Computed values

C10H12As2O4 in P-1 by HSE06+D3 => volume 11.2 Å³ per atom
HfZrPdS6 in P1, triclinic, under biaxial strain of +2% in the (010) plane by r2SCAN+D3(BJ) => computed smallest direct gap 1.018 eV
TaRh2Al5 in I4/mmm, tetragonal by BLYP => density of states within about 0.2 eV of the Fermi level 0.170 states/eV per atom
Mg3Be2Se2Te3 in Imm2 by r²SCAN => bulk modulus 50 GPa
Fe2NiB in I-4, +1.5% uniaxial strain along [100] by r²SCAN => net moment 1.38 μB per atom
FeCo2Ni in P4/mmm by WC => computed band gap 0.00 eV
CaSnS2 in Imma, orthorhombic by PET-OMat-S+D3(BJ) (machine-learned potential) => volume 23.5 Å³ per atom
Hf4ZrMn5 in P4/mmm, tetragonal by GGA-PBEsol (remark: doubtful: the cell isn't fully relaxed) => density of states within about 0.2 eV of the Fermi level 1.231 states/eV per atom, spin polarisation near the Fermi level -12.02 %, largest spin moment on one atom 0.809 μB
perovskite magnesium metagermanate in Pnma, orthorhombic by GGA-PBEsol (remark: doubtful) => hole mass (harmonic mean over directions) 1.460 m_e
Cs2SiH6 in Fm-3m, cubic by BLYP => volume 19.0 Å³ per atom
HfZrW2C2N2 in C2/m, monoclinic by SevenNet-0 (machine-learned potential) => volume 11.5 Å³ per atom
ReIr8 in I4/mmm, tetragonal by HSE06 => computed band gap 0.00 eV
TiNi2Zn in P4/mmm, tetragonal by rVV10 => elastic constant C13 122.4 GPa, elastic constant C33 176.6 GPa, elastic constant C44 66.47 GPa, Poisson's ratio (Hill average) 0.355, longitudinal speed of sound in a polycrystal 5.309 km/s, transverse speed of sound in a polycrystal 2.517 km/s
ScCu3P2 in P-3m1 by r²SCAN => bulk modulus 126 GPa
ZnGa3 in P4/mmm, tetragonal, under uniaxial strain of +1.5% in the [110] direction, other dimensions fixed by WC => density of states within about 0.2 eV of the Fermi level 0.407 states/eV per atom, mean Fermi velocity 11.58 10⁵ m/s
Sn4Hg2S3Te3 in Pm, at 1 GPa by r²SCAN => hole mass (harmonic mean over directions) 0.389 m_e